Calculated properties

[WC] Ru2Pt2GeSi3 (Pm) (remark: doubtful): mean density of states in a window of roughly ±0.2 eV centred on E_F = 0.120 states/eV per atom
[DFT (r2SCAN)] SnGe (Pmma) (remark: doubtful): mean density of states in a window of roughly ±0.2 eV centred on E_F = 0.059 states/eV per atom
[PW91] Fe-In compound Fe3In (Pm-3m), lattice parameters set to Pt3In values: mean density of states in a window of roughly ±0.2 eV centred on E_F = 0.904 states/eV per atom, mean carrier speed at the Fermi energy = 2.644 10⁵ m/s, spin polarization ratio near the Fermi energy = -49.92 %, largest atomic spin magnetic moment = 2.713 μ_B
[rev-vdW-DF2] Sr2NbTiO6 (strontium niobium titanium oxide) (P4/mmm), -1.5% isotropic strain within the (110) plane (remark: doubtful: the k-mesh, or the interpolation on it, may be too coarse): mean density of states in a window of roughly ±0.2 eV centred on E_F = 0.185 states/eV per atom
[PBEsol+SOC] Mo-Ag compound MoAg (P-6m2): mean density of states in a window of roughly ±0.2 eV centred on E_F = 0.730 states/eV per atom, mean carrier speed at the Fermi energy = 5.938 10⁵ m/s
[DFT (r2SCAN)] Fe (Fm-3m) (remark: doubtful): mean density of states in a window of roughly ±0.2 eV centred on E_F = 1.595 states/eV per atom, mean carrier speed at the Fermi energy = 3.785 10⁵ m/s, polycrystalline shear modulus in the Voigt-Reuss-Hill approximation = 183.2 GPa, Hill Young's modulus E_H = 460.4 GPa, elastic stiffness coefficient c11 = 454.8 GPa, elastic stiffness coefficient c12 = 245.5 GPa [experiment: Fe (alpha, bcc, Im-3m): shear modulus 80.26 GPa; Fe (ferrite (bcc), Im-3m): Young's modulus 211 GPa (293 K, dynamic technique)]
[LAK] Hf-Ta compound HfTa3 (Cmmm), +3% uniaxial deformation along [001], cell otherwise fixed: mean density of states in a window of roughly ±0.2 eV centred on E_F = 1.387 states/eV per atom
[DFT (PBE)] Y2FeAlO6 (yttrium iron aluminum oxide) (Fm-3m): mean density of states in a window of roughly ±0.2 eV centred on E_F = 0.398 states/eV per atom, spin polarization ratio near the Fermi energy = -100 %, largest atomic spin magnetic moment = 0.873 μ_B
[DFT (PBEsol)] AlGa3N2Sb2 (Cm), pressure: 4.5 GPa: mean density of states in a window of roughly ±0.2 eV centred on E_F = 0.212 states/eV per atom
[DFT (PBE)] TiNiCu (I4mm), +2% uniaxial strain along [110]: mean density of states in a window of roughly ±0.2 eV centred on E_F = 0.459 states/eV per atom, mean carrier speed at the Fermi energy = 3.616 10⁵ m/s
[DFT (PBEsol)] Mn4GaAlB4 (manganese gallium aluminum boride) (C2/m), +1.5% equibiaxial strain in (010), other strain components zero: mean density of states in a window of roughly ±0.2 eV centred on E_F = 0.597 states/eV per atom, spin polarization ratio near the Fermi energy = 27.92 %, largest atomic spin magnetic moment = 0.517 μ_B
[DFT (PBE)] Nb2VRe (P2/m), +2% uniaxial strain along [010]: mean density of states in a window of roughly ±0.2 eV centred on E_F = 0.749 states/eV per atom, mean carrier speed at the Fermi energy = 5.017 10⁵ m/s